When the vacancy–calcium complex (VO–CaAl) in α-Al₂O₃ (charge +1, atom: Ca with 7 O at 2.10 to 2.87 Å, part of the defect) is calculated with HSE06 ΔSCF on r²SCAN geometries (remark: such values missed their lab check, which had only other elements), the Ca 2p core-level shift with respect to Ca_Al in the -1 charge state is 2.41 eV.
When a surface Hf atom (bonded to 3 O and 4 F, and to I of the adsorbate; 2.3 Å below the adsorbate-free surface's top heavy atom) beside intact adsorbed HfI4 on fluorinated monoclinic HfO₂(1̄11) surface (18.3 F/nm²) (at a coverage of 0.76/nm²) is calculated with PBEsol ΔSCF on r²SCAN+rVV10 geometries (remark: its lab check passed, but had no case like this; the surface is metastable, as it has a lower form; at best metastable, as a reacted form is lower; a bond of the surface opens; less sure, as electrons probably drifted into a level that the hole pulls down; less sure for a transition metal in a compound), the Hf 4f7/2 relative binding energy (substrate line set to zero) is 0.66 eV.
When a freestanding 1.1-nm-thick (001)-oriented thin film of ZrSi₂ (No. 63) (6-monolayer film, J ∥ [11̄0], 300 K) is calculated with RPBE on rescaled r²SCAN geometries (remark: not checked against measurements), the conductance per unit width in the ballistic limit (Fermi energy shifted by -0.2 eV) is 5.12 G₀/nm, the conductance per unit width in the ballistic limit (Fermi energy shifted by -0.1 eV) is 4.57 G₀/nm, the conductance per unit width in the ballistic limit (Fermi energy shifted by +0.1 eV) is 4.04 G₀/nm and the conductance per unit width in the ballistic limit (Fermi energy shifted by +0.2 eV) is 3.38 G₀/nm.
We ran r²SCAN on substitutional Mo (for Ni) at the NiAl(110)‖Ta(110) coincidence interface with bcc Ta (solute coverage 1 atom per 0.70 nm², 2:3 coincidence cell, 0° rotation, Ta strained 0.1% and 0.1%) (remark: not checked against measurements; an idealized interface, with no sites tried inside the Ta; the conductor would break within itself first) and found that its free-surface segregation energy from a substitutional site in bulk NiAl, solute on the Ta fracture surface (negative if bound) is 0.44 eV.
When In_Mg-doped MgZnO₂ (Pmc21) at 6.25% site fraction, 1.3×10²¹ In/cm³ (ordered alloy, neutral dopants in a periodic supercell, undoped r2SCAN lattice parameters, without SOC) is calculated with HSE06 on r²SCAN geometries (remark: not checked against measurements), the doped-to-undoped band velocity ratio at the Fermi surface, corrected for supercell band folding is 0.96, the Fermi-surface spectral weight of the unfolded band is 73 %, the indium admixture in the band at the Fermi energy is 19 % and the site-projected band weight at the Fermi surface (replaced atom, before doping) is 0.6 %.
We ran ωB97M-V/SMD//B3LYP-D4 on the third transition state in the aqueous cleavage of the Si-O bond of Si(OH)F₂-OSiH₃ (a cluster model of SiO₂) by water (2 further explicit waters, in pure water, associative path; at this point: Si-O breaks) and found that its Wiberg bond index of the Si–O bond to the leaving group is 0.21, its net atomic charge of the silicon centre from intrinsic atomic orbitals is 2.00 e and its charge of the departing O atom in the intrinsic atomic orbital basis is -0.86 e.
We ran DD-PBE0 on a single Cl-for-O substitution in an amorphous oxide with cation composition In:Ga:Zn = 3:1:1 (per-site values, averaged) (remark: a learned potential made the glass; not checked against measurements; some of the neutral vacancies are shallow in r2SCAN, and may ionise in a larger cell) and found that its Fermi level, counted upwards from the conduction band minimum, at which the ion takes two electrons and parts into a neutral O vacancy and a distant ion (charge +1) is 0.47 eV.
We ran harmonic transition-state theory on optB88-vdW//rev-vdW-DF2 on SiH₂I₂* → SiH₂I* + I* on a CoSi(100) slab (Co/Si-terminated) with a preadsorbed EtCp coverage of 1.9 nm⁻² (supercell area of 1.56 nm²) (remark: the same calculation in rev-vdW-DF2 missed its lab check on clean surfaces' barriers; it may split as it lands; the barrier may be too low, as DFT didn't follow the whole path) and found that its log10 of the forward rate constant in s⁻¹ at 200 °C is 5.5, its log10 of the forward rate constant in s⁻¹ at 300 °C is 6.8 and its log10 of the forward rate constant in s⁻¹ at 400 °C is 7.7.
We ran PBEsol on r²SCAN+rVV10 geometries on a free-standing (101) slab of tetragonal (P42/nmc) ZrO₂ with 6 cation layers (indexed on a 3.6 × 3.6 × 5.2 Å cell, clean, co-doped with 1 Al for Zr and 1 F for O per 45 Å² cell in the outermost cation layer) (remark: not checked against measurements) and found that its E_sol per Al (corundum + HF → monoclinic ZrO₂ + H₂O) is -0.728 eV per Al and its change in the vacuum level difference across the slab relative to the undoped slab (surface closer to the dopants minus surface farther away) is 0.10 eV.
When the reaction Rh(hfac)(CO)2* → Rh(CO)2* + hfac* on Rh(111) precovered with 11.4 Al per nm² (1.57 nm² cell, hfac: hexafluoroacetylacetonate) is calculated with rev-vdW-DF2 (remark: this method missed its lab check on clean surfaces' barriers; the surface itself rearranges; it may split as it lands; the layer has a lower arrangement that the search missed; the search may have missed a lower arrangement of the layer), the barrier height from the adsorbed reactant to the transition state is 0.54 eV.
When the V_Si–P complex in MoSi₂ (No. 139) (P adjacent to 5 Mo and 9 Si) is calculated with r²SCAN, the Bader charge on P is -0.74 e and the volume of the P atom's Bader basin is 14.6 Å3.
When the reaction O-H* + O-HfCl3* → (O)2HfCl2* + HCl (later ligand exchange; following O-H* + HfCl4 → O-HfCl3* + HCl; the grafted Hf is bonded to two O and one OH of the surface) on amorphous Ta₂O₅ surface with an OH density of 4.7 nm⁻² (1.27 nm² supercell) is calculated with RPBE//r²SCAN+rVV10 (remark: r2SCAN+rVV10 missed its lab check on barriers; may be largely strain; one patch of a glass that a learned potential made), the activation barrier, largest rise from a minimum to a saddle is 0.82 eV, the reverse barrier from an intermediate is 0.27 eV and the ΔE‡_overall, largest rise from any state to a subsequent one, desorption step included is 0.82 eV.
When a molybdenum substitutional on silicon (MoSi) in NbSi₂ (No. 180) is calculated with optB86b-vdW on r²SCAN geometries (remark: not checked against measurements), the Mo impurity formation energy, referenced to bulk Mo and bulk Si is 2.38 eV.
We ran rev-vdW-DF2 on the SiBr₃–ScSi(010) adsorption system (scandium/silicon surface termination, Miller indices in the c < a < b setting) and found that its shortest Br-Sc distance (adsorbate Br, surface Sc) is 2.72 Å, its shortest Si-Sc distance (adsorbate Si, surface Sc) is 2.69 Å and its largest Br-Si bond length inside the adsorbate is 2.65 Å.
When a Mo atom (in ClMoO2; bonded to 2 O and Cl, and to O and Mo of the surface) of the adsorbed product of the step MoO2Cl2 → MoO2Cl* + Cl* on O-covered Mo(110) (0.50 ML, threefold sites, 2×1) (at a coverage of 0.89/nm²) is calculated with r²SCAN on r²SCAN+rVV10 geometries (remark: the product may have lower forms), the ground-state partial charge on Mo from Bader analysis is 1.98 e, the final-state Bader charge of Mo, including the core-hole charge is 1.54 e and the adsorbate Bader electron gain in the core-hole state (overstates charge transfer) is 1.21.
When a cobalt substitutional on titanium (CoTi) in rutile (TiO₂) (spin magnetic moments of 1 and 2 μB in charge states 0 and -1, respectively, metastable in charge state -1) is calculated with DD-r²SCAN (remark: the same atoms are lower as another defect; a lower electronic state was found; depends on the cell's size), the configuration coordinate displacement ΔQ for the 0/-1 transition is 2.89 amu^½ Å and the ΔR_max between charge states 0 and -1 is 0.17 Å.
When the mean spectrum of 8 random O atoms in amorphous mixed oxide of indium, gallium and zinc in the atomic proportions 3:2:1 (quenched sample no. 2, free of defects, convolved with a 1 eV broadening function, energies calibrated on the observed peak of ZnO) is calculated with r²SCAN with half a core hole (remark: such values missed their lab check; a learned potential made the glass), the O K-edge onset energy (σ = 0.25 Mb) is 531.56 eV, the spectral centroid E_c of the oxygen K-edge absorption in the range 528 to 548 eV is 538.62 eV, the X-ray absorption peak energy E_p (O K edge, 1st of 2 peaks) is 534.4 eV and the O K-edge absorption peak energy (2nd of 2 peaks) is 538.3 eV.
We ran ωB97X-D3(BJ) on the pre-reactive complex for the protonolysis reaction In(CH₃O)₂Cl + CH₃OH → In(CH₃O)₃ + HCl in the gas phase (singlet spin state) and found that its In–Cl distance (bond broken in the reaction) is 2.32 Å, its Mayer bond order of the reaction's scissile In–Cl bond is 0.97, its H–O distance (bond broken in the reaction) is 0.97 Å, its Mayer bond order of the reaction's scissile H–O bond is 0.91, its separation of the indium and oxygen atoms between which the reaction forms a bond is 2.26 Å and its Mayer bond order for the indium–oxygen bond established in the course of the reaction is 0.35.
When a single Ta adatom on Au(111) is calculated with GGA-PBEsol (remark: the same calculation in r2SCAN+rVV10 missed its lab check on metal adatoms; the adatom is metastable, as it's lower once it enters or rearranges the surface), the E_ads (vs. isolated atom, negative = bound) is -5.105 eV.
We ran HSE on a •In≡P2O dangling bond with an added Cl, near the HfO₂/InP(001) interface with In termination (bottom cation-terminated (001) InP/HfO₂ interface #2, site 1.0 Å into InP) (remark: one site in one model; the carrier is trapped on other atoms nearby; the site was built around H, so may be tight; a lower structure may be missing; the passivant also bonds to other atoms; not checked against measurements) and found that its energy released on binding a free Cl atom, with the defect in charge state 0 both before and after is 3.47 eV.
When an (010)-oriented 180° domain boundary in polar orthorhombic ZrO₂, space group Pca2_1 (tetragonal displacement pattern conserved, zero shift between polar layers, (ε_a, ε_b) = (0%, -1.5%) perpendicular to P) is calculated with LDA on r²SCAN+rVV10 geometries (remark: not checked against measurements; may be far too low, as this method favours a form midway through the step), the barrier for rigid one-step wall motion, O staying in its cation tetrahedron is 51.3 mJ/m².
When boron in-diffusion at the stepped Ru(101̄5) surface (1.0 B/nm², most stable surface site → most stable subsurface site within the top 2.15 Å) is calculated with RPBE + harmonic transition-state theory on rescaled rev-vdW-DF2 geometries and vibrations (remark: not checked against measurements; the highest saddle may be that of a move along the surface; the saddle leads to a state with a displaced host atom), the lg(k/s⁻¹) at 200 °C is -4.4, the lg(k/s⁻¹) at 300 °C is -1.3 and the lg(k/s⁻¹) at 400 °C is 0.8.
We ran HSE on the N-decorated V_O near the interface between amorphous SiO₂ and the (2̄01) face of β-Ga₂O₃ (site 1.0 Å deep in the β-Ga₂O₃ layer from interface 1) (remark: one site in one model; the passivant doesn't stay bonded at the defect) and found that its integrated spin density in charge state +4 is 1 μB, its shortest interatomic distance from the N atom to a bonded neighbour, O, charge state +4 is 1.129 Å, its partial charge of the nitrogen atom from intrinsic atomic orbitals, charge state +4 is 0.15 e and its peak single-atom spin from Hirshfeld population analysis, on N, in the +4 charge state is 0.55 μB.
We ran r²SCAN-D4/SMD//B3LYP-D4 on the aqueous cleavage of the Si-O bond of SiF3-OSi(OH)3 (a cluster model of SiO2) by H3PO4 (4 further explicit waters, etchant at 1 mol/L, associative path) (remark: this method missed its lab check) and found that its relative Gibbs energy of the pre-reactive complex (25 °C, separated reactants as zero) is 5.3 kJ mol⁻¹, its free energy of the Si–O bond-forming transition state TS1 relative to the isolated reactants at 25 °C is 15.5 kJ mol⁻¹, its G_rel of the 1st intermediate (adduct, T = 25 °C, referenced to separated reactants) is -2.1 kJ mol⁻¹, its Gibbs free energy change ΔG on going from the separated reactants to the second TS (Si–O bond formation) at 25 °C is 25.0 kJ mol⁻¹, its relative Gibbs energy of the adduct INT2 (25 °C, separated reactants as zero) is 14.3 kJ mol⁻¹ and its ΔG(TS3, H transfer) vs. separated reactants at 25 °C is 19.0 kJ mol⁻¹.